DFT results

F–F pair (neutral atoms, isolated), energetically most favorable electronic state identified by scalar-relativistic r²SCAN → energy of the next electron configuration found above the lowest (0.2 Å apart) 0.91 eV, energy of the next electron configuration found above the lowest (0.25 Å apart) 0.48 eV, energy of the next electron configuration found above the lowest (0.3 Å apart) 0.53 eV, energy of the next electron configuration found above the lowest (0.4 Å apart) 0.73 eV, energy of the next electron configuration found above the lowest (0.45 Å apart) 0.44 eV, energy of the next electron configuration found above the lowest (0.5 Å apart) 0.77 eV
3C-SiC (F-43m) with Te on 3.12% of the Si sites (1.5×10²¹ cm⁻³), periodic array of neutral dopants, at the undoped r2SCAN lattice, site symmetry -43m, no spin-orbit coupling by TASK on r²SCAN geometries (remark: not checked against measurements; another form is close in energy, and other methods may prefer it) → Fermi level above the conduction band edge (undoped host with as many electrons in rigid bands) 1.031 eV, density of states at the Fermi level (undoped host with as many electrons in rigid bands) 5.2e+21 per eV per cm³
pristine Rh(111), surface Rh atom (bonded to H and 9 Rh, and to Se of the adsorbate; 0.1 Å above the adsorbate-free surface's top heavy atom; one of 2 alike) beside reacted H2Se (split into Se (on Rh) and 2 × H (on Rh)), adsorbate coverage of 1.01 per nm² by RPBE ΔSCF on r²SCAN+rVV10 geometries (remark: its lab check passed, but had no case like this; other products may be lower) → core-level Rh 3d5/2 binding energy (from the Fermi level, calibrated to one measured line) 307.07 eV, core-level Rh 3d5/2 binding-energy shift (relative to the substrate's own line) -0.15 eV
an extra Mg atom in amorphous MgSiO3, charge 0, mean over cells' lowest sites by DFT-r2SCAN (remark: a learned potential made the glass) → Bader charge of Mg 1.75 e, net spin moment 0 μB
diamond cubic silicon in Fd-3m, No. 227, N–Ge complex (N_{i}–Ge_{Si}), charge 0, Cs symmetry, local vibrational mode: the 2nd highest of 3 found about its light atoms by HSE06 at r²SCAN's lattice (remark: further local modes may be missing) → harmonic wavenumber (64-site cell, one k-point) 781 cm-1
zinc-blende indium phosphide in F-43m, No. 216, In vacancy (VIn), charge 0, spin 1/2, about Cs symmetry, nucleus: P with 4 In at 2.55 to 2.59 Å, 2.59 Å from the atom with the most spin by PBEsol on HSE06 geometries (remark: a lower, rearranged state exists; the state is in doubt; the isotropic part lacks core polarization; in a test radical the isotropic part was over 25% off the all-electron value) → isotropic ³¹P hyperfine coupling a 146 MHz, axial ³¹P hyperfine coupling b (A∥ = a + 2b) 15.4 MHz
SiI3N(C(CH3)(NCH3))(CH3) adsorbed on Ru/Si-terminated CsCl-type RuSi(110) by detailed balance with unit sticking on rev-vdW-DF2 (remark: this method missed its lab check on binding energies; a lower, chelated state may have been missed) → log10 of the desorption rate constant in s⁻¹ (200 °C) 8.7, log10 of the desorption rate constant in s⁻¹ (300 °C) 10.7, log10 of the desorption rate constant in s⁻¹ (400 °C) 12.0
exchange reaction SiH2I2(g) + SiH2Cl2(g) → SiHClI2(g) + SiH3Cl(g) by CCSD(T)//ωB97X-D3(BJ) (remark: not checked against measurements) → reaction enthalpy at 298 K 5.8 kJ/mol
substrate-free ZrO2 film 6 cation layers thick, cut parallel to the (100) plane of the monoclinic P21/c crystal, 2 HF adsorbed on each surface per 28 Å² cell by LDA on r²SCAN+rVV10 geometries (remark: not checked against measurements; sensitive to the arrangement of H) → magnitude of the difference between its faces' vacuum levels 0.00 eV
Ti3Al in P63/mmc, randomly placed Ti vacancies, 6.2 per 100 lattice sites, or 8% of the Ti sites by r²SCAN on PBEsol geometries → density of states at the Fermi level 0.85 states/(eV atom)
gaseous SiCl2(NH2)⁻, singlet, anion of: amidodichlorosilicon by ωB97X-D3(BJ) → shortest Si-Cl distance (center to ligand) 2.206 Å, longest Si-Cl distance (center to ligand) 2.263 Å, Si-N distance 1.776 Å, Cl-Si-Cl angle 96 degrees, smallest Cl-Si-N angle 95 degrees, largest Cl-Si-N angle 100 degrees
the gas-phase dissociative electron attachment e⁻ + V(CF3)Cl3 → V(CF3)Cl2 + Cl⁻ by B2GP-PLYP-D3(BJ)//ωB97X-D3(BJ) (remark: not checked against measurements) → thermochemical threshold energy at 0 K 0.05 eV
polar orthorhombic (Pca21) HfO2 with La on 3.12% of the cation sites and F on 1.56% of the anion sites, stress-free, one quasi-random Hf31LaO63F cell by DFT-PBEsol → mean static permittivity (at fixed strain) 22.6, static permittivity along the long axis a (at fixed strain) 20.3, static permittivity along b (at fixed strain) 24.9, static permittivity along the polar axis c (at fixed strain) 22.6
isolated neutral Mn–Au atom pair, lowest state found, a positive value means Au is the positive end of the dipole by scalar-relativistic r²SCAN → dipole moment (0.3 Å apart) -0.09 D, dipole moment (0.35 Å apart) -0.74 D, dipole moment (0.4 Å apart) -0.20 D, dipole moment (0.45 Å apart) 0.65 D, dipole moment (0.5 Å apart) 2.94 D, dipole moment (0.6 Å apart) -1.50 D
Al–acac bond scission (Al(acac)I2* → AlI2* + acac*) over Al/Rh-terminated RhAl(110), acac: acetylacetonate by optB88-vdW//rev-vdW-DF2 (remark: this method puts whole depositions too far uphill; an adsorbate has partly split; a pose with a barely broken bond is lower) → reaction energy (each species adsorbed separately) 1.62 eV
gaseous GaCl2(NC4H8)⁻, doublet, anion of: dichloro(pyrrolidino)gallium by ωB97X-D3(BJ) → zero-point energy 3.291 eV